Simulation summary

Compound, Space group, Case, Theory, Remark, Result
NbMo3S7Se, "Pm, monoclinic", -, optB86b-vdW, doubtful, density of states within about 0.4 eV of the Fermi level 0.280 states/eV per atom
Y-Pt-Sn compound Y2Pt2Sn, "P4/mbm, tetragonal", "Ag_Pt, 1 in 12", optB88-vdW, -, density of states within about 0.4 eV of the Fermi level 0.512 states/eV per atom
Cu2AlTeSe2, "Cm, monoclinic", "N_Te, 1 in 6", HISS, -, density of states within about 0.4 eV of the Fermi level 0.453 states/eV per atom
Y-Pt-In compound Y2Pt2In3, "C2/m, monoclinic", "neutral V_Pt, 28-atom cell", HISS, -, density of states within about 0.4 eV of the Fermi level 0.490 states/eV per atom
AuSnSb, F-43m, -, DFT-PBEsol, doubtful, density of states within about 0.4 eV of the Fermi level 0.474 states/eV per atom
V-W-Ir compound V3WIr4, "Imm2, orthorhombic", -, DFT-HSE06, -, density of states within about 0.4 eV of the Fermi level 0.234 states/eV per atom; energy of mixing from VIr and WIr in the Cmmm structure 7.658 meV/atom
lanthanum copper oxide (La2Cu2O5), "Pbam, orthorhombic", "W_La, 1 in 8", DFT-r2SCAN, -, density of states within about 0.4 eV of the Fermi level 0.195 states/eV per atom
barium bismuth selenide (Ba8Bi5Se), "I-4, tetragonal", -, r2SCAN+SOC, -, density of states within about 0.4 eV of the Fermi level 0.473 states/eV per atom
barium copper oxide (Ba2Cu3O5), "Cmmm, orthorhombic", -, BLYP, -, density of states within about 0.4 eV of the Fermi level 0.298 states/eV per atom
HfTi3Si4, Pmc21, -, HSE12s, -, density of states within about 0.4 eV of the Fermi level 0.264 states/eV per atom
ordered Ge0.5Si6.5C, "Cm, monoclinic", "neutral V_Si (site 4 of 10), 32-atom cell", HISS, doubtful: a label or description may not fit the structure that was computed, density of states within about 0.4 eV of the Fermi level 0.081 states/eV per atom
barium gold silver germanide (BaAuAgGe2), "I-4m2, tetragonal", -, DFT-PBEsol, -, density of states within about 0.4 eV of the Fermi level 0.366 states/eV per atom